DFT results

We ran HSE06 hybrid DFT on the O self-interstitial (Oᵢ) in baddeleyite (ZrO₂) (charge +1, spin 1/2, about C1 symmetry, nucleus: O with 3 Zr at 2.07 to 2.15 Å and 1 O at 2.24 Å, 2.24 Å from the atom with the most spin) (remark: this charge is never the stable one) and found that its Np↑ − Np↓ in the atom's PAW sphere is 0.145 electrons.

When the surface reaction Ti(NH)I(ads) → Ti(HI)N(ads) on TiN(100) with N/Ti termination is calculated with RPBE//rev-vdW-DF2 (remark: this method puts whole depositions too far uphill), the reaction energy at infinite separation of the adsorbed species is 2.61 eV.

When the reaction [C4H9O3P]H* + Ru(EtCp)2 → [C4H9O3P]Ru(EtCp)* + EtCpH (Ru(EtCp)2 = bis(ethylcyclopentadienyl)ruthenium) at a full inhibitor layer of butylphosphonic acid (bound by BuPO3H2 + OH* → PC4H10O3* + H2O; 3.4 per nm²) on amorphous TiO₂ film surface with an areal OH density of 4.1/nm² (supercell area of 1.46 nm²) is calculated with rev-vdW-DF2//r2SCAN+rVV10 (remark: not checked against measurements; one patch of a glass that a learned potential made), the ETS − E(separated reactants) is 1.91 eV, the activation energy from the adsorbed state is 2.72 eV, the reaction energy to the adsorbed products, relative to the separated reactants is 0.45 eV and the reaction energy to the fully separated products, referenced to the separated reactants is 1.78 eV.

We ran LAK on r2SCAN geometries on a Ga atom (bonded to 5 O; 2.99 Å from the defect) at interstitial H (charge -1; as a hydroxyl; nearest metals Ga at 2.2 Å, Ga at 2.7 Å, Ga at 3.0 Å, Ga at 3.2 Å and Ga at 3.3 Å) in amorphous Ga2O3 (remark: such values missed their lab check; a learned potential made the glass; metals trap two of the electrons, and in HSE06 such forms are almost never as stable as charge +1; includes a lasting rearrangement of the glass) and found that its ⁷¹Ga quadrupolar coupling constant C_Q is -20.4 MHz.

We ran HSE06-D3(BJ)//r2SCAN+rVV10 on the reaction C5H10F3OSi* + H* → C5H11F3OSi at a full inhibitor layer of (dimethylamino)dimethyl(3,3,3-trifluoropropyl)silane (bound by SiMe2(C2H4CF3)(NMe2) + H* → SiC5H10F3* + C2H7N; 0.7 per nm²) on methylated amorphous SiO₂ with 2.8 Si-CH₃/nm² and 1.4 OH/nm² (model of SiOCH) (supercell area of 1.45 nm²) (remark: r2SCAN+rVV10 missed its lab check on layers' densities and losses; a higher saddle may lie on the way; from a constrained structure, not a true saddle; one patch of a glass that a learned potential made; the saddle may be that of another motion; the slab may have a lower form) and found that its activation energy (E_act) is 6.26 eV.

When B₂H₆/m-HfO₂(1̄11), hydroxylated (terminal OH: 2.3 nm⁻², bridging OH: 2.3 nm⁻², H₂O: 2.3 nm⁻²) (molecularly adsorbed at 0.76 per nm²) is calculated with r2SCAN+rVV10 (remark: not checked against measurements), the adsorption energy, negative when adsorption is favourable is -0.48 eV.

When (0001) cleavage through a layer of substitutional Ru on Co sites in Co (P6₃/mmc) (4.78 Ru atoms/nm² (1 per 4 primitive surface cells), charge-neutral supercell, cleaved between atomic layers 1.98 Å apart) is calculated with r2SCAN+rVV10 on rescaled PBEsol geometries (remark: not checked against measurements), the relaxed W_sep (total for the two surfaces) is 5.03 J/m^2.

We ran HSE06-D3(BJ) on r2SCAN+rVV10 geometries on an antiparallel bilayer of H-WTe2 on H-MoTe2 in AbA CbC stacking (stacking listed bottom to top, anions in uppercase, layers strained to a common in-plane lattice constant) (remark: not checked against measurements; sensitive to the layer spacing, which this method didn't relax) and found that its energy measured from that of the AbA BaB registry is 72.77 meV per unit cell.

When one Cu atom on a free-standing octahedral (1T) TiS₂ monolayer missing one S atom from its upper face (landing site for approach from below) is calculated with r2SCAN+rVV10, the net Bader charge of Cu is 0.43 e, the μ_Cu (Hirshfeld) is 0.00 μB, the total magnetization is 3 μB, the shortest Cu-S distance is 2.13 Å and the shortest Cu-Ti distance is 2.77 Å.

When an In atom (bonded to 6 O at 2.12 to 2.30 Å) in amorphous InGaZnO₄ cooled from the melt at 3 K/ps (pristine, quenched model 5) is calculated with r2SCAN meta-GGA (remark: such values missed their lab check, which had only other elements; a learned potential made the glass), the ¹¹⁵In nuclear quadrupole coupling constant (C_Q) is 112 MHz and the asymmetry ηQ of the quadrupole coupling tensor is 0.55.

When a Si dangling bond (three O back bonds) near the SiO₂/Si(001) interface (model 2) (2.6 Å into the amorphous SiO2 from interface 1, total charge 0, reaction: Si-H + H2O → Si-OH + H2) is calculated with r2SCAN + harmonic transition-state theory (remark: one path at one site in one model; the products have a lower arrangement; only H's modes are counted; no tunnelling; not checked against measurements), the reverse-rate isotope ratio, H over D, at T = 125 °C is 1.5 and the reverse-rate isotope ratio, H over D, at T = 400 °C is 1.7.

When C–F bond cleavage on electron attachment to gas-phase CF giving F⁻ and neutral C is calculated with ωB97M-V//ωB97X-D3(BJ) (remark: not checked against measurements), the thermochemical onset at 0 K is 2.40 eV.

When the reaction [C4H9S]* + CoCp(CO)2 → [C4H9S]Co(C5H5)(CO)* + CO (CoCp(CO)2 = dicarbonyl(cyclopentadienyl)cobalt) at a full inhibitor layer of butanethiol (bound by BuSH → C4H9S* + ½ H2; 5.7 per nm²), less one molecule per cell, on Ru(0001) (clean surface) (in-plane cell area 1.57 nm², pressure of the gas 10 Pa) is calculated with transition-state theory on rev-vdW-DF2//r2SCAN+rVV10 (remark: not checked against measurements; a spectator ligand has slipped on or left its metal; from a constrained structure, not a true saddle; other bonds change too; the top may be a constrained point on the way into the layer; with estimated vibrations), the base-10 logarithm of the per-site net rate in s⁻¹ at 150 °C, assuming no competing reactions is -12.3, the base-10 logarithm of the per-site net rate in s⁻¹ at 250 °C, assuming no competing reactions is -10.2 and the base-10 logarithm of the per-site net rate in s⁻¹ at 350 °C, assuming no competing reactions is -8.7.

When Pca2₁ HfO₂ with 3.12% Mg on cation sites, compensated by vacancies on 1.56% of O sites (ε = -1% (biaxial), (001) film, Hf₃₁MgO₆₃ SQS supercell, uniform P reversal, oxygen moving across the cation planes via a Pbcm structure) is calculated with HSE06 on r2SCAN+rVV10 geometries, the theoretical energy gap (at the transition state) is 5.10 eV.

When the gas-phase reaction Hf(OMe)3(OiPr) → Hf(OMe)3 + OiPr is calculated with ωB97M(2)//PBE0-D3(BJ) (remark: not checked against measurements), the bond dissociation enthalpy, ΔH_298 is 495.4 kJ mol⁻¹.

When the two-HF pathway for Si–N cleavage of the silicon nitride model cluster Si(NH₂)₃-N(SiH₃)₂ in water (with 3 extra waters treated explicitly, 1 mol L⁻¹ preassembled etchant, via an associative path other than the lowest path identified) is calculated with ωB97M-V/SMD//B3LYP-D4 (remark: this method missed its lab check; ωB97M-V's Si-N barriers are far below those from measured etch rates), the Gibbs energy of activation at 25 °C taken as the largest increase from the reactants or any preceding minimum is 100.4 kJ mol⁻¹.

We ran B2GP-PLYP-D3(BJ)//ωB97X-D3(BJ) on the gas-phase dissociative ionization e⁻ + TiF3(NH2) → TiF3 + NH2⁺ + 2 e⁻ (remark: not checked against measurements) and found that its thermochemical onset at 0 K is 14.64 eV.

We ran rev-vdW-DF2 on the reaction Al(acac)(CH3)2* → Al(CH3)2* + acac* on Rh(111) (acac: acetylacetonate) (remark: this method puts whole depositions too far uphill; a bond is so stretched that an adsorbate may be little more than its pieces) and found that its reaction energy at infinite separation of the adsorbed species is 0.85 eV.

When lone potassium atom on a free-standing one-layer 1H-MoSe₂ membrane with one vacant Se column (two Se atoms missing) is calculated with HSE06+rVV10 on r2SCAN+rVV10 geometries (remark: the same calculation in r2SCAN+rVV10 missed its lab check; the highest hop lies on one face, not in the crossing), the transition-state energy relative to the isolated atom, for passage through the sheet is 0.93 eV and the transition-state energy for passing through the sheet, relative to an adatom on the pristine sheet is 2.51 eV.

When the formation of CH₄* and Al* from Al(CH₃)* and H* on the Al-terminated Al₃Ta (110) facet is calculated with harmonic transition-state theory on optB88-vdW//rev-vdW-DF2 (remark: the same calculation in rev-vdW-DF2 missed its lab check on barriers; a lower minimum lies just before the saddle), the lg(kf/s⁻¹) at 200 °C, site-normalised, unit coverages is -2.6, the lg(kf/s⁻¹) at 300 °C, site-normalised, unit coverages is 0.0 and the lg(kf/s⁻¹) at 400 °C, site-normalised, unit coverages is 1.9.

We ran r2SCAN-D4//ωB97X-D3(BJ) on the gas-phase dissociative electron attachment e⁻ + Nb(NtBu)(NEt2) → Nb(NtBu) + NEt2⁻ (remark: not checked against measurements; a ground state's spin is unsure) and found that its thermochemical onset at 0 K is 2.56 eV.

We ran r2SCAN+rVV10 on the reaction SiH3* → SiH2* + H* (decomposition of an adsorbed fragment; the group's H moves to a surface Si atom that is three or more bonds from its site, and its Si atom bonds to a surface Si atom that is two bonds from its site) at the two atoms of one dimer (Si-SiH3 and Si-H) on otherwise adsorbate-free Si(001) 2×1 surface with one P atom in the subsurface directly under the adsorption site (surface supercell of 2.36 nm²) (remark: not checked against measurements; a bare dimer is flat rather than buckled in some state) and found that its reaction energy, E(products) − E(reactants) is -0.96 eV and its reaction energy to the product at the most stable site found is -1.14 eV.

When the gas-phase reaction SnCl2(NH2)2 → SnCl(NH2)2 + Cl is calculated with a collision-limit estimate on PBE0-D3(BJ) (remark: not checked against measurements), the upper-limit estimate of log10(k∞ / s⁻¹) at T = 200 °C is -22.6, the upper-limit estimate of log10(k∞ / s⁻¹) at T = 300 °C is -15.6 and the upper-limit estimate of log10(k∞ / s⁻¹) at T = 400 °C is -10.8.

We ran RPBE on rescaled r2SCAN geometries on a suspended 0.43 nm diameter [010]-oriented nanowire of NiSi (Pnma) (4 atoms per unit cell, composition Ni₂Si₂) and found that its broadened density of states at the Fermi level (EF in the band gap) is 0.0234 states/(eV atom).

When an In atom (bonded to 6 O; 3.73 Å from the defect) at an O vacancy (charge 0; the missing O was bonded to 2 In and 2 Zn; nearest metals In at 1.8 Å, Zn at 2.0 Å, Zn at 2.1 Å, In at 2.4 Å and Zn at 3.2 Å) in amorphous 3:1:1 indium-gallium-zinc oxide is calculated with r2SCAN meta-GGA (remark: not checked against measurements; a learned potential made the glass; with the core hole its sign may differ), the initial-state In 1s core-level shift (CLS) from the mean In binding energy in the defect-free film is 0.16 eV and the initial-state chemical shift of the In 1s XPS binding energy from the same atom's defect-free value is -0.06 eV.

When an Y vacancy (V_Y) in YSi (Cmcm) is calculated with DFT (PBEsol) (remark: the same calculation in r2SCAN missed its lab check on diffusion in compounds), the E_f,eff (300 °C, stoichiometric composition) is 2.26 eV.

We ran CCSD(T)//ωB97X-D3(BJ) on the gas-phase ion-pair formation e⁻ + SiH2(OEt)2 → SiH2(OEt)⁻ + OEt⁺ (rearranged) + e⁻ (remark: not checked against measurements) and found that its thermochemical onset at 0 K is 10.09 eV.

We ran HSE06 hybrid DFT on an As dangling bond (backed by one As, one Ga and one In) with added Cl near the interface of Al2O3 on As-terminated In0.5Ga0.5As(001) (0.9 Å into the In₀.₅Ga₀.₅As from its upper (001) interface with Al₂O₃, arsenic-terminated (interface 1)) (remark: one site in one model; the site was built around H, so may be tight; a lower structure may be missing; the passivant doesn't stay bonded at the defect; the defect moves or rebonds away from this site; not checked against measurements) and found that its energy change upon passivation, with atoms supplied by or released as Cl₂ molecules and the Fermi energy at the center of the In₀.₅Ga₀.₅As bandgap (negative when exothermic) is -1.65 eV and its passivation reaction energy (negative if exothermic) from HCl, releasing 1/2 H2 (Fermi level at mid-gap of In0.5Ga0.5As) is -0.67 eV.

We ran B2GP-PLYP-D3(BJ)//ωB97X-D3(BJ) on gaseous WF(OH) (name: fluoro(hydroxo)tungsten) (remark: not checked against measurements; a ground state's spin is unsure) and found that its first vertical ionization energy is 7.72 eV, its adiabatic ionization energy (AIE) is 7.67 eV, its vertical electron affinity is 0.59 eV and its adiabatic electron affinity Eea is 0.70 eV.

When a P interstitial defect (Pᵢ) in β-Si₃N₄ (under the most favourable growth conditions for the dopant, Δμ_P = 0 eV relative to the elemental phase) is calculated with r2SCAN with HSE06 band edges (remark: a lower state may be missing; not checked against measurements), the E_form at the VBM (q = +2) is 1.89 eV, the E_form at the VBM (q = +1) is 3.49 eV, the E_form at the VBM (q = 0) is 5.98 eV, the E_form at the VBM (q = -1) is 9.19 eV, the E_form at the VBM (q = -2) is 13.56 eV and the E_form at the VBM (q = -3) is 17.73 eV.

When the reaction O-H* + HfCl4 → O-HfCl3* + HCl on Ru(0001) surface covered by disordered RuO₂ with 3.8 OH/nm² (Ru native-oxide model) (supercell area of 1.57 nm²) is calculated with optB88-vdW//r2SCAN+rVV10 (remark: r2SCAN+rVV10 missed its lab check on barriers; a structure isn't fully relaxed; its electronic state is in doubt; one patch of a glass that a learned potential made), the ETS − E(separated reactants) is -0.90 eV.

When the mid-slip configuration for 1/3[11̄00] on (0001) in chemically random hcp Ru₀.₆₆₇W₀.₃₃₃ (no segregation) is calculated with r2SCAN meta-GGA (remark: rough), the normal displacement across the fault (positive for expansion) is 0.07 Å.